Simulation summary

(110)-oriented tetragonal SiO2 surface (I-4), 18.5 Å slab; DFT (LDA); mean distance to the nearest neighbour: 1.605 Å; distance between the film's outermost nuclei: 17.27 Å; shortest distance between two atoms: 1.522 Å
wolframite-type ScTaO4 (P2/c); SevenNet-0 (machine-learned potential); formation energy: -3.2 eV/atom
IrSnO4 (Cmmm), (100) surface, 6.6 Å film; DFT-PBE; surface energy: 1.2 J/m2
Sc3InN4 (Pmmm), neutral Li interstitial, 32-atom cell, from the pure elements; PET-OMat-S (machine-learned potential); formation energy: 2.3 eV
ZnSnN2 (P-6m2); DFT (LDA) (remark: doubtful); density of states within about 0.2 eV of the Fermi level: 0.107 states/eV per atom
triclinic Ga6As3PN2 (P1); DFT (LDA); energy of mixing from Ga3P2N and Ga3As2N in the Cmc21 structure: 2.574 meV/atom
fcc Cu, neutral H_i, 27 atoms/cell; DFT-r2SCAN; density of states within about 0.4 eV of the Fermi level: 0.274 states/eV per atom
monoclinic TiSnS2Se2 (C2/m), two-dimensional crystal, layer count 1; PBE+D3(BJ); formation energy: -0.7 eV/atom
HfVSi (P4/nmm), (100) surface, 9.1 Å film; DFT-PBEsol; density of states within about 0.2 eV of the Fermi level: 0.855 states/eV per atom
monoclinic ordered Ga0.5Al0.5P0.625As0.375 (Cm), neutral H_i, 32-atom supercell, elemental reference states; DFT-PBE (remark: doubtful: it includes the strain energy of another functional's geometry); formation energy: 2.1 eV
Li2TaNbO6 (R3), neutral Ta-on-Li antisite (site 2 of 2), 40-atom cell; DFT-PBEsol; net spin moment of the cell: 2 μB; largest spin moment on one atom: 0.484 μB
Al2TeSe (P63mc), P substituting for Se, 1 in 8; DFT-r2SCAN (remark: doubtful: the moment doesn't fit the electron count, so bands are partly filled on this k-mesh); net spin moment of the cell: 0.556 μB; largest spin moment on one atom: 0.078 μB